Calculated properties

* beta-trisilicon tetranitride, oxygen replacing nitrogen next to a nitrogen vacancy, on the N site with 3 Si neighbours at a mean 1.73 Å and the N site with 3 Si neighbours at a mean 1.74 Å, net spin 1 μB at charge -1 and 0 μB at charge -2: HISS (remark: such values missed their lab check) relaxation energy (charge -1, from the geometry of charge -2) 1.04 eV, Huang Rhys factor (charge -1, from the geometry of charge -2) 26, effective phonon energy (charge -1, along the -1/-2 configuration coordinate) 34 meV, relaxation energy (charge -2, from the geometry of charge -1) 0.88 eV, Huang Rhys factor (charge -2, from the geometry of charge -1) 20, effective phonon energy (charge -2, along the -1/-2 configuration coordinate) 37 meV
* α-quartz SiO2 (P3221), Zr on Si's site next to interstitial O, net spin 2 μB at charge +2 and 1 μB at charge +1: HISS (remark: it has rearranged away from the named sites; such values missed their lab check) relaxation energy (charge +1, from the geometry of charge +2) 2.13 eV
* zinc-blende gallium monoarsenide (F-43m), bismuth replacing gallium, net spin 0 μB at charge +2 and 1 μB at charge +1: DD-r2SCAN (remark: such values missed their lab check) relaxation energy (charge +2, from the geometry of charge +1) 0.12 eV, Huang Rhys factor (charge +2, from the geometry of charge +1) 5.8, effective phonon energy (charge +2, along the +2/+1 configuration coordinate) 20 meV, relaxation energy (charge +1, from the geometry of charge +2) 0.13 eV, Huang Rhys factor (charge +1, from the geometry of charge +2) 6.0, effective phonon energy (charge +1, along the +2/+1 configuration coordinate) 21 meV
* C (Fd-3m), Na on C's site, net spin 1 μB at charge -2 and 0 μB at charge -3: DD-r2SCAN (remark: an unsure charge correction; such values missed their lab check) relaxation energy (charge -2, from the geometry of charge -3) 0.14 eV, Huang Rhys factor (charge -2, from the geometry of charge -3) 3.3, effective phonon energy (charge -2, along the -2/-3 configuration coordinate) 43 meV, relaxation energy (charge -3, from the geometry of charge -2) 0.14 eV, Huang Rhys factor (charge -3, from the geometry of charge -2) 3.4, effective phonon energy (charge -3, along the -2/-3 configuration coordinate) 40 meV
* zinc-blende Ge0.5Si0.5, chromium at an interstitial site: r2SCAN with HSE06 band edges (remark: a lower state may be missing; unreliable, as a larger cell changes the relaxation energy greatly) relaxation energy (hole capture at charge 0) 0.12 eV
* rutile germanium(IV) oxide (P4_2/mnm), platinum replacing germanium, net spin 1 μB at charge +1 and 0 μB at charge 0: DD-r2SCAN (remark: such values missed their lab check) relaxation energy (charge +1, from the geometry of charge 0) 0.72 eV, Huang Rhys factor (charge +1, from the geometry of charge 0) 9.5, effective phonon energy (charge +1, along the +1/0 configuration coordinate) 68 meV, relaxation energy (charge 0, from the geometry of charge +1) 0.77 eV, Huang Rhys factor (charge 0, from the geometry of charge +1) 9.8, effective phonon energy (charge 0, along the +1/0 configuration coordinate) 71 meV
* θ-aluminum(III) oxide (C2/m), hydrogen at an interstitial site, net spin 1 μB at charge 0 and 0 μB at charge -1: r2SCAN (remark: one charge is never the lowest (negative U); such values missed their lab check) relaxation energy (charge 0, from the geometry of charge -1) 1.95 eV, Huang Rhys factor (charge 0, from the geometry of charge -1) 25, effective phonon energy (charge 0, along the 0/-1 configuration coordinate) 73 meV, relaxation energy (charge -1, from the geometry of charge 0) 2.67 eV, Huang Rhys factor (charge -1, from the geometry of charge 0) 30, effective phonon energy (charge -1, along the 0/-1 configuration coordinate) 88 meV
* baddeleyite-type hafnium(IV) oxide, barium replacing hafnium next to hydrogen at an interstitial site, net spin 0 μB at charge +1 and 1 μB at charge 0: DD-r2SCAN (remark: one charge is never the lowest (negative U); from an extrapolated curve; such values missed their lab check) relaxation energy (charge +1, from the geometry of charge 0) 2.64 eV, Huang Rhys factor (charge +1, from the geometry of charge 0) 53
* rutile TiO2 (P42/mnm), Fe on Ti's site, net spin 4 μB at charge +2 and 3 μB at charge +1: DD-r2SCAN (remark: one charge is never the lowest (negative U); the spin is unsure; depends on the cell's size; from an extrapolated curve; such values missed their lab check) relaxation energy (charge +2, from the geometry of charge +1) 0.83 eV, Huang Rhys factor (charge +2, from the geometry of charge +1) 21
* MgO (Fm-3m), Ag on Mg's site, net spin 1 μB at charge +2 and 2 μB at charge +1: r2SCAN (remark: one charge would lose its carrier to a band; from an extrapolated curve; such values missed their lab check) relaxation energy (charge +2, from the geometry of charge +1) 0.89 eV, Huang Rhys factor (charge +2, from the geometry of charge +1) 13
* wurtzite zinc monoxide, gallium replacing zinc next to a zinc vacancy, net spin 1 μB at charge 0 and 0 μB at charge -1: HSE06 (remark: such values missed their lab check) relaxation energy (charge 0, from the geometry of charge -1) 0.55 eV, Huang Rhys factor (charge 0, from the geometry of charge -1) 17, effective phonon energy (charge 0, along the 0/-1 configuration coordinate) 25 meV, relaxation energy (charge -1, from the geometry of charge 0) 0.87 eV, Huang Rhys factor (charge -1, from the geometry of charge 0) 24, effective phonon energy (charge -1, along the 0/-1 configuration coordinate) 32 meV
* beta-gallium sesquioxide, sulfur replacing oxygen, on the O site with 3 Ga neighbours at a mean 1.91 Å, net spin 0 μB at charge +2 and 1 μB at charge +1: HSE06 (remark: a lower electronic state was found; one charge is never the lowest (negative U); from an extrapolated curve; such values missed their lab check) relaxation energy (charge +1, from the geometry of charge +2) 2.52 eV
* diamond cubic Si (Fd-3m), Ga on Si's site next to In on Si's site, net spin 0 μB at charge 0 and 1 μB at charge -1: HISS (remark: such values missed their lab check) relaxation energy (charge 0, from the geometry of charge -1) 0.24 eV, Huang Rhys factor (charge 0, from the geometry of charge -1) 15, effective phonon energy (charge 0, along the 0/-1 configuration coordinate) 16 meV, relaxation energy (charge -1, from the geometry of charge 0) 0.30 eV, Huang Rhys factor (charge -1, from the geometry of charge 0) 14, effective phonon energy (charge -1, along the 0/-1 configuration coordinate) 21 meV
* zinc-blende cadmium(II) telluride (F-43m), gold replacing cadmium, net spin 1 μB at charge 0 and 0 μB at charge -1: DD-r2SCAN (remark: such values missed their lab check) relaxation energy (charge 0, from the geometry of charge -1) 0.13 eV, Huang Rhys factor (charge 0, from the geometry of charge -1) 15, effective phonon energy (charge 0, along the 0/-1 configuration coordinate) 7 meV, relaxation energy (charge -1, from the geometry of charge 0) 0.15 eV, Huang Rhys factor (charge -1, from the geometry of charge 0) 17, effective phonon energy (charge -1, along the 0/-1 configuration coordinate) 8 meV
* monoclinic ZrO2 (P21/c), interstitial N, net spin 0 μB at charge +3 and 1 μB at charge +2: DD-r2SCAN (remark: such values missed their lab check) relaxation energy (charge +3, from the geometry of charge +2) 1.31 eV, Huang Rhys factor (charge +3, from the geometry of charge +2) 25, effective phonon energy (charge +3, along the +3/+2 configuration coordinate) 48 meV, relaxation energy (charge +2, from the geometry of charge +3) 1.41 eV, Huang Rhys factor (charge +2, from the geometry of charge +3) 28, effective phonon energy (charge +2, along the +3/+2 configuration coordinate) 47 meV
* A-type lanthanum sesquioxide, iron replacing lanthanum, net spin 5 μB at charge 0 and 4 μB at charge -1: r2SCAN (remark: such values missed their lab check) relaxation energy (charge 0, from the geometry of charge -1) 1.61 eV, relaxation energy (charge -1, from the geometry of charge 0) 1.15 eV
* wurtzite aluminium nitride (P6_3mc), palladium replacing aluminum, net spin 2 μB at charge -1 and 1 μB at charge -2: HISS (remark: such values missed their lab check) relaxation energy (charge -1, from the geometry of charge -2) 0.71 eV, Huang Rhys factor (charge -1, from the geometry of charge -2) 12, effective phonon energy (charge -1, along the -1/-2 configuration coordinate) 52 meV, relaxation energy (charge -2, from the geometry of charge -1) 0.70 eV, Huang Rhys factor (charge -2, from the geometry of charge -1) 12, effective phonon energy (charge -2, along the -1/-2 configuration coordinate) 48 meV
* h-BN (P63/mmc), Al on B's site, net spin 0 μB at charge 0 and 1 μB at charge -1: HSE06 (remark: one charge is never the lowest (negative U); such values missed their lab check) relaxation energy (charge 0, from the geometry of charge -1) 1.92 eV
* 4H-carborundum (P6_3mc), silicon antisite on the carbon site next to fluorine at an interstitial site, on the quasi-cubic site of C, net spin 0 μB at charge +3 and 1 μB at charge +2: r2SCAN (remark: one charge is never the lowest (negative U); from an extrapolated curve; such values missed their lab check) relaxation energy (charge +2, from the geometry of charge +3) 1.37 eV, Huang Rhys factor (charge +2, from the geometry of charge +3) 36
* cassiterite (tin(IV) oxide), cobalt replacing tin, net spin 3 μB at charge 0 and 4 μB at charge -1, in a metastable form at charge 0: HISS (remark: such values missed their lab check) relaxation energy (charge 0, from the geometry of charge -1) 0.81 eV, Huang Rhys factor (charge 0, from the geometry of charge -1) 16, effective phonon energy (charge 0, along the 0/-1 configuration coordinate) 43 meV, relaxation energy (charge -1, from the geometry of charge 0) 1.04 eV, Huang Rhys factor (charge -1, from the geometry of charge 0) 20, effective phonon energy (charge -1, along the 0/-1 configuration coordinate) 48 meV
* indium gallium zinc oxide (P2/m), silicon replacing gallium next to a gallium vacancy, with its cations ordered, net spin 1 μB at charge +1 and 0 μB at charge 0: HISS (remark: one charge is never the lowest (negative U); such values missed their lab check) relaxation energy (charge +1, from the geometry of charge 0) 1.58 eV, Huang Rhys factor (charge +1, from the geometry of charge 0) 45, effective phonon energy (charge +1, along the +1/0 configuration coordinate) 32 meV, relaxation energy (charge 0, from the geometry of charge +1) 1.69 eV, Huang Rhys factor (charge 0, from the geometry of charge +1) 46, effective phonon energy (charge 0, along the +1/0 configuration coordinate) 34 meV
* zinc-blende gallium monophosphide, nickel replacing gallium, net spin 3 μB at charge 0 and 2 μB at charge -1: HISS (remark: such values missed their lab check) relaxation energy (charge 0, from the geometry of charge -1) 0.18 eV, Huang Rhys factor (charge 0, from the geometry of charge -1) 8.5, effective phonon energy (charge 0, along the 0/-1 configuration coordinate) 19 meV, relaxation energy (charge -1, from the geometry of charge 0) 0.15 eV, Huang Rhys factor (charge -1, from the geometry of charge 0) 6.7, effective phonon energy (charge -1, along the 0/-1 configuration coordinate) 20 meV
* α-gallium mononitride, calcium replacing gallium next to a gallium vacancy, net spin 0 μB at charge 0 and 1 μB at charge -1: HISS (remark: a lower electronic state was found; such values missed their lab check) relaxation energy (charge 0, from the geometry of charge -1) 1.11 eV, Huang Rhys factor (charge 0, from the geometry of charge -1) 24, effective phonon energy (charge 0, along the 0/-1 configuration coordinate) 43 meV, relaxation energy (charge -1, from the geometry of charge 0) 1.11 eV, Huang Rhys factor (charge -1, from the geometry of charge 0) 25, effective phonon energy (charge -1, along the 0/-1 configuration coordinate) 40 meV
* cubic Y2O3 (Ia-3), Ge on Y's site, on the Y site with 6 O neighbours at a mean 2.28 Å, net spin 1 μB at charge 0 and 0 μB at charge -1: r2SCAN (remark: one charge is never the lowest (negative U); such values missed their lab check) relaxation energy (charge 0, from the geometry of charge -1) 1.29 eV, relaxation energy (charge -1, from the geometry of charge 0) 1.46 eV